Computed values

- LiHfO(AsO$_{4}$) (Pnma), (001) surface plane: r2SCAN meta-GGA surface energy σ 0.84 J/m^2
- LiLu$_{2}$AgMg$_{8}$S$_{12}$ (C2): HSE06 hybrid DFT calculated E$_{g}$ 3.62 eV
- BaMgTaN$_{3}$ (C2/c): r2SCAN meta-GGA ρ$_{calc}$ 7.27 g cm⁻³, E$_{coh}$ 5.65 eV/atom
- Al$_{2}$GeTe (I$\bar{4}$2d): HSE06 hybrid DFT calculated smallest direct gap 1.64 eV, ρ$_{calc}$ 3.94 g cm⁻³, energy above the convex hull of competing phases -1 meV/atom
- YZrB$_{4}$ (P6/mmm): r2SCAN meta-GGA bulk modulus K 202 GPa
- CoNi3H6 (P1): r2SCAN meta-GGA calculated E$_{g}$ 0.00 eV
- BaAg$_{4}$Cd(0001) (P6/mmm): GGA-PBEsol surface energy σ 0.73 J/m^2
- TiNbRu$_{2}$(221) (Fm$\bar{3}$m): GGA-PBEsol E$_{vac}$ − E$_{F}$ 4.12 eV
- Ba13O12 (Immm): r²SCAN, for the best-conducting or the mean polarisation photon energy at which the interband ε$_{2}$ reaches 1 for the best-conducting or the mean polarization 1.30 eV, energy of the first plasmon for the polarisation of highest conductivity or averaged over polarisations 1.15 eV
- BiMnTiO$_{5}$ (Pbam), temperature: 300: Boltzmann equation in r²SCAN+U (remark: without scattering by spins) mean phonon thermal conductivity κ$_{ph}$ at 300 K calculated using r2SCAN with a Hubbard U correction 2.71 W/m-K, lattice thermal conductivity along the least conductive direction at 300 K (BTE, r2SCAN+U) 2.29 W/m-K, r2SCAN+U Boltzmann-transport phonon thermal conductivity anisotropy factor (highest/lowest direction) at T = 300 K 1.38
- CuInP4 (F222): HSE06, on the structure from r²SCAN ion-clamped dielectric constant from the HSE06 hybrid functional 12.79
- La$_{2}$SnS$_{5}$ (Pbam), temperature: 300: Boltzmann equation in r²SCAN direction-averaged lattice contribution to the thermal conductivity at 300 K from Boltzmann transport theory at the r2SCAN level 2.19 W/m-K, κ$_{lat}$ along the lowest-conductivity axis (T = 300 K, r²SCAN) 1.37 W/m-K, κ$_{L}$,max/κ$_{L}$,min (r2SCAN, 300 K) 2.5, mean relative phonon linewidth at 300 K (r2SCAN) 2.4 %, off-diagonal share of the lattice thermal conductivity at 300 K from r2SCAN Boltzmann transport 9.15 %